monoclinic HfO2 [P21/c], interstitial Hf, charge -1, spin 1/2, about C1 symmetry by PBEsol on HSE06 geometries -> combined contribution of all hafnium atoms to the net spin magnetisation 0.67 electrons, combined contribution of all oxygen atoms to the net spin magnetisation 0.33 electrons
HfZrO$_{4}$ (hafnium zirconate) [Pc, #7], N interstitial, ferroelectric orthorhombic phase with alternating (001) planes of Hf and Zr, q = +2, S = 1/2, near-C1 symmetry by DD-PBE0 on HSE06 geometries -> combined contribution of all hafnium atoms to the net spin magnetisation 0.03 electrons, combined contribution of all nitrogen atoms to the net spin magnetisation 0.57 electrons, combined contribution of all oxygen atoms to the net spin magnetisation 0.40 electrons, combined contribution of all zirconium atoms to the net spin magnetisation 0.00 electrons
HfSiO4 [I41/amd], vacancy of Si, charge 0, spin 1, about C1 symmetry by PBEsol on HSE06 geometries (remark: a lower, rearranged state exists; the state is in doubt) -> combined contribution of all hafnium atoms to the net spin magnetisation 0.03 electrons, combined contribution of all oxygen atoms to the net spin magnetisation 1.97 electrons, combined contribution of all silicon atoms to the net spin magnetisation 0.00 electrons